α-quartz SiO2 (space group P3221), Br on O's site, charge +1 by r²SCAN (remark: such values missed their lab check) => initial-state O 1s core-level binding-energy shift relative to the perfect crystal, averaged over 2 atoms 2.9 Å from the defect center 1.29 eV, O 1s binding energy shift from the defect-free crystal in the initial-state approximation, for one atom 3.0 Å from the defect centre (lower value of 2 site types at this distance) 0.69 eV, initial-state O 1s core-level binding energy shift relative to the pristine crystal for an atom 3.0 Å from the defect center (higher value of 2 inequivalent site types at that distance) 1.44 eV, initial-state O 1s core-level binding energy shift relative to pristine bulk for an atom 3.1 Å from the defect center (3rd highest value among 3 inequivalent site types at that distance) 0.74 eV, O 1s BE shift vs. defect-free bulk in the initial-state approximation (single atom 3.1 Å from the defect centre, 2nd highest in value of 3 environments at this distance) 0.89 eV, initial-state ΔEB(O 1s), defective minus perfect crystal, for a single atom 3.1 Å from the defect centre (highest signed value of 3 site types there) 1.33 eV
rutile SnO2 (space group P42/mnm), Cd on Sn's site, charge -2 by r²SCAN (remark: such values missed their lab check) => mean O 1s BE shift vs. defect-free bulk in the initial-state approximation (4 atoms 2.2 Å from the defect centre, lower-valued of 2 groups at this distance) -1.62 eV, initial-state O 1s core-level binding energy shift relative to the pristine crystal, averaged over 2 atoms at 2.2 Å from the defect center (higher value of 2 inequivalent site types at that distance) -1.43 eV, initial-state O 1s core-level binding-energy shift relative to the perfect crystal, averaged over 4 atoms 3.6 Å from the defect center -0.62 eV
m-HfO2, tin–nitrogen defect pair (Sn_Hf–N_i), -1 charge state, on the oxygen site with 3 hafnium neighbors between 2.04 and 2.14 Å by r²SCAN (remark: such values missed their lab check) => O 1s binding energy shift from the defect-free crystal in the initial-state approximation, for one atom 3.4 Å from the defect centre (lower value of 2 site types at this distance) -0.33 eV, initial-state O 1s core-level binding energy shift relative to the pristine crystal for an atom 3.4 Å from the defect center (higher value of 2 inequivalent site types at that distance) -0.22 eV, O 1s binding energy shift from the defect-free crystal in the initial-state approximation, for one atom 3.6 Å from the defect centre (lower value of 2 site types at this distance) -0.51 eV, initial-state O 1s core-level binding energy shift relative to the pristine crystal for an atom 3.6 Å from the defect center (higher value of 2 inequivalent site types at that distance) -0.01 eV, O 1s initial-state CLS (binding-energy scale, perfect-crystal reference) of one atom at a distance of 5.2 Å from the defect centre -0.34 eV
monoclinic ZrO2, aluminum–fluorine defect pair (Al_Zr–F_i), -2 charge state, on the oxygen site with 3 zirconium neighbors between 2.05 and 2.16 Å by r²SCAN (remark: such values missed their lab check) => O 1s initial-state CLS (binding-energy scale, perfect-crystal reference) of one atom at a distance of 1.6 Å from the defect centre -1.08 eV, O 1s initial-state CLS (binding-energy scale, perfect-crystal reference) of one atom at a distance of 2.0 Å from the defect centre -0.48 eV, O 1s initial-state CLS (binding-energy scale, perfect-crystal reference) of one atom at a distance of 2.1 Å from the defect centre -0.36 eV, O 1s initial-state CLS (binding-energy scale, perfect-crystal reference) of one atom at a distance of 2.6 Å from the defect centre -0.59 eV, O 1s initial-state CLS (binding-energy scale, perfect-crystal reference) of one atom at a distance of 3.0 Å from the defect centre -0.70 eV, O 1s initial-state CLS (binding-energy scale, perfect-crystal reference) of one atom at a distance of 3.1 Å from the defect centre -0.53 eV
ZrHfO4 (space group Pc), tungsten on the hafnium site (W_Hf), polar orthorhombic, layer-by-layer Hf/Zr ordering on (001), defect charge +2 by r²SCAN (remark: such values missed their lab check) => O 1s initial-state CLS (binding-energy scale, perfect-crystal reference) of one atom at a distance of 3.4 Å from the defect centre 0.28 eV, O 1s initial-state CLS (binding-energy scale, perfect-crystal reference) of one atom at a distance of 3.6 Å from the defect centre 0.28 eV
InGaZnO4 (space group P2/m), interstitial H, Ga and Zn ordered in rows, charge +1 by r²SCAN (remark: such values missed their lab check) => initial-state ΔEB(O 1s), defective minus perfect crystal, for a single atom 3.6 Å from the defect centre (highest signed value of 3 site types there) 0.70 eV
alpha-Al2O3, fluorine on the oxygen site (F_O), net charge -1 e by r²SCAN (remark: such values missed their lab check) => O 1s binding energy shift from the defect-free crystal in the initial-state approximation, for one atom 2.8 Å from the defect centre (lower value of 2 site types at this distance) -0.24 eV, initial-state O 1s core-level binding energy shift relative to the pristine crystal for an atom 2.8 Å from the defect center (higher value of 2 inequivalent site types at that distance) -0.16 eV, O 1s initial-state CLS (binding-energy scale, perfect-crystal reference) of one atom at a distance of 3.2 Å from the defect centre -0.77 eV, O 1s initial-state CLS (binding-energy scale, perfect-crystal reference) of one atom at a distance of 3.8 Å from the defect centre -1.00 eV
cubic In2O3, vacant oxygen site (Va_O), net charge +2 e by r²SCAN (remark: such values missed their lab check) => O 1s binding energy shift from the defect-free crystal in the initial-state approximation, for one atom 2.6 Å from the defect centre (lower value of 2 site types at this distance) 1.14 eV, initial-state O 1s core-level binding energy shift relative to the pristine crystal for an atom 2.6 Å from the defect center (higher value of 2 inequivalent site types at that distance) 1.29 eV, initial-state O 1s core-level binding-energy shift relative to the perfect crystal, averaged over 2 atoms 2.7 Å from the defect center 1.15 eV, O 1s initial-state CLS (binding-energy scale, perfect-crystal reference) of one atom at a distance of 2.8 Å from the defect centre 0.99 eV, initial-state O 1s core-level binding-energy shift relative to the perfect crystal, averaged over 4 atoms 3.3 Å from the defect center 0.78 eV, initial-state O 1s core-level binding-energy shift relative to the perfect crystal, averaged over 2 atoms 3.6 Å from the defect center 0.70 eV
wurtzite ZnO (space group P6_3mc), antimony on the zinc site (Sb_Zn), net charge +1 e by r²SCAN (remark: such values missed their lab check) => O 1s initial-state CLS (binding-energy scale, perfect-crystal reference) of one atom at a distance of 2.0 Å from the defect centre 1.42 eV, initial-state O 1s core-level binding-energy shift relative to the perfect crystal, averaged over 3 atoms 2.1 Å from the defect center 0.81 eV, O 1s initial-state CLS (binding-energy scale, perfect-crystal reference) of one atom at a distance of 3.3 Å from the defect centre 0.50 eV
beta-Ga2O3 (space group C2/m), vacancy–vacancy defect pair (Va_O–Va_O), +2 charge state, on the oxygen site with 3 gallium neighbors between 1.84 and 1.94 Å by r²SCAN (remark: such values missed their lab check) => O 1s binding energy shift from the defect-free crystal in the initial-state approximation, for one atom 2.4 Å from the defect centre (lower value of 2 site types at this distance) 0.82 eV, initial-state O 1s core-level binding energy shift relative to the pristine crystal for an atom 2.4 Å from the defect center (higher value of 2 inequivalent site types at that distance) 1.00 eV, O 1s initial-state CLS (binding-energy scale, perfect-crystal reference) of one atom at a distance of 3.0 Å from the defect centre 0.83 eV, O 1s initial-state CLS (binding-energy scale, perfect-crystal reference) of one atom at a distance of 3.3 Å from the defect centre 0.90 eV, O 1s initial-state CLS (binding-energy scale, perfect-crystal reference) of one atom at a distance of 3.6 Å from the defect centre 1.16 eV, mean O 1s BE shift vs. defect-free bulk in the initial-state approximation (3 atoms 3.7 Å from the defect centre, lower-valued of 2 groups at this distance) 0.80 eV
rutile TiO2 (space group P42/mnm), F on O's site, charge +1 by r²SCAN (remark: such values missed their lab check) => O 1s initial-state CLS (binding-energy scale, perfect-crystal reference) of one atom at a distance of 4.0 Å from the defect centre 0.20 eV, initial-state O 1s core-level binding-energy shift relative to the perfect crystal, averaged over 2 atoms 4.6 Å from the defect center -0.08 eV
MgO (space group Fm-3m), nitrogen–hydrogen defect pair (N_O–H_i), net charge 0 e by r²SCAN (remark: such values missed their lab check) => initial-state O 1s core-level binding-energy shift relative to the perfect crystal, averaged over 3 atoms 2.6 Å from the defect center 0.01 eV, O 1s initial-state CLS (binding-energy scale, perfect-crystal reference) of one atom at a distance of 3.1 Å from the defect centre -0.02 eV, initial-state O 1s core-level binding-energy shift relative to the perfect crystal, averaged over 3 atoms 3.4 Å from the defect center -0.05 eV, initial-state O 1s core-level binding-energy shift relative to the perfect crystal, averaged over 3 atoms 4.0 Å from the defect center 0.08 eV